DFT results

Q: What does HSE give for Al$_{2}$MgSe$_{4}$ [Ima2] (ordered variant in C2)?
A: The total energy with respect to the P$\bar{4}$2m-ordered phase is 32.08 meV/atom.

Task: estimate the r²SCAN result for Ag$_{2}$LiSe$_{4}$Ta [P222].
Answer: total energy with respect to the P$\bar{4}$2m-ordered phase 53.88 meV/atom